First-principles data

r2SCAN+rVV10 gives LuO3 (space group Cmcm) (+2% biaxial strain in the (001) plane) a volume of 11.2 Å³/atom.
r2SCAN gives GaCdAgSe3 (space group Cm) a volume of 26.2 Å³/atom.
HISS gives AlCuRh2 (space group I4/mmm) (on the lattice of Pt2CuAl) a calculated band gap of 0.00 eV.
MACE-MPA-0 (machine-learned potential) gives Cu4Li2Pt (space group I4/mmm) an elastic constant C44 of 53.36 GPa, a Poisson's ratio (Hill average) of 0.308, a longitudinal speed of sound in a polycrystal of 4.200 km/s, a transverse speed of sound in a polycrystal of 2.214 km/s and an elastic Debye temperature of 304.7 K.
HSE06 gives In2O3 (space group C2/m) (on the lattice of Sc2O3) a calculated smallest direct gap of 2.946 eV. As measured, unstrained In2O3 (bixbyite, Ia-3) has a band gap of 2.9 eV (direct).
PBEsol gives VWSiGe (space group Pmm2) (remark: without LO-TO splitting) a highest zone-center phonon frequency of 403 cm-1.
HSE06 predicts that CdAg2I4 (space group I-42m) has a calculated smallest direct gap of 2.966 eV.
PBEsol+D3 predicts that MgZnCs2I2Br4 (space group I4/mmm) has a calculated band gap of 1.21 eV.